Simulation summary

Crystal & Space group & System & Functional & Remark & Result \\
\hline
Ba3ZnO & Cmcm & (010) surface & DFT-r2SCAN & on (010), N next to Ba, H to O & r2SCAN dissociative adsorption energy of NH$_{3}$ (adjacent fragments) -0.30 eV \\
Y2Zr3CN4 & R3m & (10-110) surface & DFT-r2SCAN & on the second side of (1 0 −1 10), N next to Y, H to N & r2SCAN dissociative adsorption energy of NH$_{3}$ (adjacent fragments) -1.06 eV \\
Ba3SrGe2 & P21/m & (100) surface & DFT-r2SCAN & on (100), N next to Ba and Sr, H to Ge & r2SCAN dissociative adsorption energy of NH$_{3}$ (adjacent fragments) -1.17 eV \\
SrYZr8C3N7 & P2/m & (113) surface & DFT-r2SCAN & on (113), N next to Sr and Y, H to N & r2SCAN dissociative adsorption energy of NH$_{3}$ (adjacent fragments) -1.48 eV \\
Al$_{3}$Be$_{2}$As$_{3}$Te$_{2}$ & R3m, #160 & (11$\bar{2}$0) surface plane & DFT-r2SCAN & on (11−20), N next to Al, H to As & r2SCAN dissociative adsorption energy of NH$_{3}$ (adjacent fragments) -0.94 eV; r2SCAN transition-state energy for NH$_{3}$ dissociation -0.73 eV \\
Ca$_{2}$LiGe$_{3}$ & Fmmm, #69 & (1 1 1) surface plane & DFT-r2SCAN & on (111), N next to Ca and Li, H to Ca, Ge and Li & r2SCAN dissociative adsorption energy of NH$_{3}$ (adjacent fragments) -1.21 eV \\
AlCu$_{14}$Sc & Amm2, #38 & (1 0 0) surface plane & DFT-r2SCAN & on the ScCu7 side of (100), next to Cu and Sc & r2SCAN dissociative adsorption energy of NH$_{3}$ (adjacent fragments) -1.55 eV \\
HfEu$_{2}$N$_{3}$ & P$\bar{3}$m1, #164 & (10$\bar{1}$2) surface plane & DFT-r2SCAN & on (10−12), N next to Eu, H to N & r2SCAN dissociative adsorption energy of NH$_{3}$ (adjacent fragments) -1.38 eV \\
HfCoSn & F-43m & (100) surface & DFT-r2SCAN & on (100), next to Co and Hf & r2SCAN dissociative adsorption energy of NH$_{3}$ (adjacent fragments) -2.55 eV \\
PbCa$_{4}$Sr$_{2}$SiO$_{2}$ & I4/mmm, #139 & (1 0 0) surface plane & DFT-r2SCAN & on (100), N next to Ca and Sr, H to O & r2SCAN dissociative adsorption energy of NH$_{3}$ (adjacent fragments) -0.67 eV \\
Sr2LaIn5As6 & P3m1 & (11-20) surface & DFT-r2SCAN & on (11−20), N next to La and Sr, H to As & r2SCAN dissociative adsorption energy of NH$_{3}$ (adjacent fragments) -1.05 eV \\
SnZnBa$_{6}$O$_{2}$ & Pmma, #51 & (0 1 0) surface plane & DFT-r2SCAN & on the Ba side of (010), N next to Ba, H to O & r2SCAN dissociative adsorption energy of NH$_{3}$ (adjacent fragments) -0.64 eV \\
Sn$_{3}$Li & R$\bar{3}$m, #166 & (0001) surface plane & DFT-r2SCAN & on (0001), N next to Li, H to Sn & r2SCAN dissociative adsorption energy of NH$_{3}$ (adjacent fragments) -0.95 eV \\
TiHf$_{5}$C$_{6}$ & P$\bar{3}$m1, #164 & (01$\bar{1}$4) surface plane & DFT-r2SCAN & on (01−14), N next to Hf, H to C & r2SCAN dissociative adsorption energy of NH$_{3}$ (adjacent fragments) -0.58 eV \\
GaHgCa$_{2}$ & Pmc2$_{1}$, #26 & (0 1 1) surface plane & DFT-r2SCAN & on the second side of (011), N next to Ca, H to Ga & r2SCAN dissociative adsorption energy of NH$_{3}$ (adjacent fragments) -1.48 eV \\
Ni$_{14}$HfSi & P4/mmm, #123 & (1 0 1) surface plane & DFT-r2SCAN & on the HfNi7 side of (101), N next to Hf, H to Ni & r2SCAN dissociative adsorption energy of NH$_{3}$ (adjacent fragments) -1.78 eV \\
CaCu5-type SrCu5 & P6/mmm & (0001) surface & DFT-r2SCAN & on the SrCu2 side of (0001), N next to Cu and Sr, H to Cu & r2SCAN dissociative adsorption energy of NH$_{3}$ (adjacent fragments) -1.01 eV \\
TiLuO$_{3}$ & Cc, #9 & (0 1 0) surface plane & DFT-r2SCAN & on (010), N next to Ti, H to O & r2SCAN dissociative adsorption energy of NH$_{3}$ (adjacent fragments) -0.91 eV \\
Zr$_{4}$LaC$_{2}$N$_{3}$ & R$\bar{3}$m, #166 & (10$\bar{1}$10) surface plane & DFT-r2SCAN & on (1 0 −1 10), N next to La, H to N & r2SCAN dissociative adsorption energy of NH$_{3}$ (adjacent fragments) -1.43 eV \\
scandium arsenide & P6$_{3}$/mmc, #194 & (10$\bar{1}$0) surface plane & DFT-r2SCAN & on (10−10), N next to Sc, H to As & r2SCAN dissociative adsorption energy of NH$_{3}$ (adjacent fragments) -0.18 eV \\
Zr$_{4}$SrCN$_{4}$ & R$\bar{3}$m, #166 & (0001) surface plane & DFT-r2SCAN & on (0001), N next to Sr, H to N & r2SCAN dissociative adsorption energy of NH$_{3}$ (adjacent fragments) -1.21 eV \\
TaZr$_{4}$C$_{5}$ & I4/m, #87 & (0 0 1) surface plane & DFT-r2SCAN & on (001), N next to Zr, H to C & r2SCAN dissociative adsorption energy of NH$_{3}$ (adjacent fragments) -0.35 eV \\
InNi$_{4}$Ho & P6$_{3}$mc, #186 & (10$\bar{1}$0) surface plane & DFT-r2SCAN & on (10−10), N next to Ho and In, H to Ho and Ni & r2SCAN dissociative adsorption energy of NH$_{3}$ (adjacent fragments) -1.48 eV \\
perovskite TiSmO$_{3}$ & - & (1 0 0) surface plane & DFT-r2SCAN & on (100), N next to Sm and Ti, H to O & r2SCAN dissociative adsorption energy of NH$_{3}$ (adjacent fragments) -1.21 eV \\